Simulation summary

Crystal & Case & Method & Remark & ΔE$_f$ [eV] \\
\hline
w-boron nitride & neutral H in an interstitial position, +2.4% biaxial (0001) strain, 48-atom supercell, B-rich conditions & LDA & doubtful: it includes the strain energy of another functional's geometry & 3.95 \\